Within DD-PBE0 on HSE06 geometries, $\mathrm{Cr_{i}}$ in diamond-cubic germanium (at the measured lattice, charge +1, spin 5/2, about Td symmetry, nucleus: Ge with 4 Ge at 2.45 Å, 4.71 Å from the atom with the most spin, mean of 12 alike) (remark: the isotropic part lacks core polarization) is found to have an a$_{iso}$(⁷³Ge) of -1.75 MHz and a uniaxial part (A∥ − A$_{iso}$)/2 of the Ge-73 hyperfine tensor of -0.06 MHz.